According to r2SCAN+rVV10, wz-Zn₀.₆₇Mg₀.₃₃O with Hf and compensating vacancies on 4.17% and 4.17% of the cation lattice sites, respectively (0 GPa, one Zn₂₈Mg₁₆Hf₂O₄₈ quasirandom supercell, spatially uniform +P to −P switching through P6_3/mmc) has an average relative displacement of anions and cations on polarization reversal of 0.954 Å and an effective charge per anion over the polarisation reversal path of -1.99 e.
At the HSE06 ΔSCF on r2SCAN geometries level, a Ga atom (neighbours O at 1.89, 1.90, 1.96 and 2.02 Å; H at 1.69 Å; nearest metal In at 3.09 Å; 1.69 Å from the defect) at interstitial H (charge -1; as H on metal; nearest metals Ga at 1.7 Å, In at 1.9 Å, Ga at 3.1 Å, Ga at 3.2 Å and In at 3.2 Å) in a-In-Ga-O (cation ratio In:Ga = 1:2) (remark: not checked against measurements; a learned potential made the glass; usually not the lowest form at this charge; includes a lasting rearrangement of the glass; without the cell's charged background, about 0.2 eV higher per unit of positive charge) shows a ΔBE(Ga 2p) relative to the Ga mean in the defect-free film of 0.14 eV.
According to HSE06, diffusion of interstitial Be in rhombohedral perovskite LaAlO₃ (path: the lowest for long-range travel, charge +2) (remark: rough, as the host's stress is far from linear; a rival form or path lies close; not checked against measurements) has a migration volume (positive if pressure raises the barrier) of 1.8 Å^3, a rate of change of the diffusion barrier with equibiaxial tensile strain in the (001) plane of -71 meV/%, a min. dE_m/dε over orientations (uniaxial stress ∥ [100], tensile ε > 0) of -231 meV/% and a largest (most positive) strain coefficient of the migration energy among orientations, under uniaxial tension along [100] of 182 meV/%.
According to r2SCAN+rVV10, a single Sn adatom on bare NiSi(010), in the setting Pnma, whose b is the shortest axis (remark: this method missed its lab check on barriers; probably depends on the cell's size; the thin slab distorts; the surface is metastable, as it has a lower form) has an adatom migration barrier for hopping in the most favorable direction of 0.724 eV and an adatom migration barrier for hopping in the second most favorable direction of 0.821 eV.
At the HSE06 level, an N vacancy with 2 H atoms added near the interface between Si₂N₂O and Si(001) (distance from interface 1 into the Si: 0.2 Å) (remark: one site in one model; a metastable level; the passivant doesn't stay bonded at the defect; the defect moves or rebonds away from this site; this method missed its lab check) shows an energy of the +3/+2 charge transition level above the valence-band maximum of silicon of 0.05 eV.
At the r2SCAN+rVV10 level, the polar Pca2₁ phase of HfO₂ with 6.25 cat.% Gd and compensating vacancies on 1.56% of O sites (ε = -3% (biaxial), (111) film, Hf₃₀Gd₂O₆₃ SQS supercell, uniform P reversal along the tetragonal-mediated path) (remark: this method missed its lab check; real films switch at far lower fields) shows a forward intrinsic coercive field (maximum-slope estimate from the switching path) of 6.2 MV/cm and an intrinsic coercive field from the maximum slope of the switching path, backward of 7.1 MV/cm.
According to r2SCAN+rVV10 with PBEsol's Born charges and ε∞, anatase-structured TiO₂–GeO₂ ordered as a (001) superlattice (5/1 cation-layer sequence, relaxed at zero stress, symmetry I-4m2, ideal anatase axes, a ≤ b, 0 K single domain, strain frozen) (remark: this method missed its lab check) has an avg. static dielectric constant κ of 33.6, an out-of-plane static dielectric constant of 20.1, a total (electronic + ionic) dielectric constant along a of 40.4, a static dielectric constant along b of 40.4 and a static dielectric constant along c of 20.1.
At the LAK on r2SCAN geometries level, a Zn atom (bonded to 4 O; to 5 O without the defect; 3.11 Å from the defect) at interstitial H (charge +1; as a hydroxyl; nearest metals Zn at 2.3 Å, Zn at 2.3 Å, Zn at 2.4 Å, Zn at 2.6 Å and Zn at 2.9 Å) in a-Ga-Zn-O (cation ratio Ga:Zn = 1:5) (remark: such values missed their lab check; a learned potential made the glass; the sign means little, as η is near 1) shows a C_Q(⁶⁷Zn) of 9.6 MHz.
At the r2SCAN + T-matrix and Boltzmann transport level, Al at the C position (Al(C)) in 4H-SiC (space group #186) (4H, Al_C(h), off-center and interstitial-plus-vacancy-like, charge +4, 1 unpaired electron, [Al_C] = 1e20 cm⁻³, free-carrier scattering not included, direction-averaged value) (remark: this method missed its lab check on dopants that give free carriers; the defect's scattering is probably a little low; leaves out scattering by the defect's spin or reorientation; rough, as its electronic state depends on the k-points) shows a drop in κ_lat at room temperature of 70 % and a 300 K thermal resistivity rise due to defects of 5.5 m K/kW.
At the RPBE//rev-vdW-DF2 level, CH₂OH adsorbed on Mo(110) already carrying 2.9 (CH₃)₃CN adsorbates per square nanometre (lateral cell area: 1.75 nm²) (remark: the same calculation in rev-vdW-DF2 missed its lab check on clean surfaces; the clean surface's cell may differ in width) shows a shift in adsorption energy vs. the clean surface (positive if weaker) of 0.66 eV.
At the PBEsol level, the band of the antisymmetric deformation of CH3 bonded to N (the lower in wavenumber of 2 such; 2 modes per cell) at the reacting site after the step Ti(NMe2)4 → Ti(NMe2)3* + NMe2* on Ru(0001) (clean) (A_cell = 1.0 nm²) (remark: not checked against measurements; the product may have lower forms) shows an absolute IR intensity A per cell (E-field perpendicular to the surface) of 0.6 km/mol.
According to ωB97M-V/SMD//B3LYP-D4, the first intermediate in the aqueous cleavage of the B-N bond of B(NH2)(OH)-NHB(NH2)2 (a cluster model of boron nitride) by water (3 further explicit waters, in pure water, associative path; at this point: adduct) has a Wiberg index of the scissile B–N bond to the leaving group of 0.88, an IAO partial charge of the central B of 0.80 e and an IAO charge on the leaving N of -0.86 e.
According to PBEsol ΔSCF on r2SCAN+rVV10 geometries, a surface Co atom (bonded to 9 Co, and to I and Hf of the adsorbate; level with the adsorbate-free surface's top heavy atom; one of 2 alike) beside intact adsorbed HfI4 on Co(0001) (clean surface) (1.19 nm⁻² coverage) (remark: its lab check passed, but had no case like this; about the mean of a spin-split line) has a Co 2p3/2 core-level shift with respect to the substrate line of -0.16 eV.
At the HSE06 level, a Zn–Ca defect pair (Zn(Al)–Ca(Al)) in wurtzite AlN (space group #186) (charge 0, spin 1, about C1 symmetry, nucleus: Zn with 4 N at 1.98 to 2.04 Å, part of the defect, 3.96 Å from the atom with the most spin) (remark: the isotropic part lacks core polarization) shows a zinc-67 hyperfine interaction along the principal axis of weakest coupling of -10.1 MHz, a ⁶⁷Zn principal hyperfine coupling constant (intermediate in magnitude) of -15.5 MHz and a largest-magnitude principal value of the ⁶⁷Zn hyperfine tensor of -16.7 MHz.
At the r2SCAN+rVV10 level, the reaction Si-O + CH3OH → Si-OCH3 + H-O of one molecule with one Si-O bond in organosilicate glass (SiCOH) with CH2 as a quarter of its bridges (modelled as Si32C16O48H32) (at one 1.62 Å bond picked as typical, with the attacked Si bonded to 3 O and 1 C, and the leaving O to 2 Si at an angle of 143° to the bond) (remark: not checked against measurements; the glass is a bond-switching model) shows a pre-reaction complex (PRC) formation energy from the free gas molecule and the empty glass host of -0.59 eV.
At the r2SCAN level, a N–Ge defect pair (N(Si)–Ge(Si)) in Si-I (total spin moment of 1 μB in the 0 charge state and 0 μB in the -1 charge state) (remark: such values missed their lab check) shows an emission FWHM at 0 K for hole capture in charge state -1 of 0.17 eV.